Calculations on thermal ALD of Mo on Mo(110) from MoO2Br2, then SiH4 (doses: 10 Pa for 2 s then 100 Pa for 10 s, with 5 s purges) with a mean-field microkinetic model on optB88-vdW//rev-vdW-DF2 (worse than guessing on published processes) (remark: this model missed its lab check; saturation is unsure, as dense layers rebuild the surface; no growth of Mo, with solid Si favoured; that may be false, as this functional puts deposition too far uphill) yield a net Mo growth per cycle (100 °C) of 0.00 atoms/nm², a net Mo growth per cycle (200 °C) of 0.00 atoms/nm², a net Mo growth per cycle (300 °C) of 0.00 atoms/nm² and a net Mo growth per cycle (400 °C) of 0.00 atoms/nm².